Calculated properties

When Na-Sc co-doped wurtzite ZnO with 8.33% Na and 8.33% Sc on the cation sites (stress-free, Zn40Na4Sc4O48 SQS supercell, one configuration) is calculated with r²SCAN (remark: not checked against measurements), the k_t^2 is 11.4 %.

We ran r²SCAN+rVV10 on Ca-Ti co-doped wurtzite GaN with 8.33% Ca and 8.33% Ti on the cation sites (film orientation (0001), 0% biaxial strain, Ga40Ca4Ti4N48 simulation cell, one quasi-random structure) (remark: not checked against measurements) and found that its k_t^2 is 3.6 %.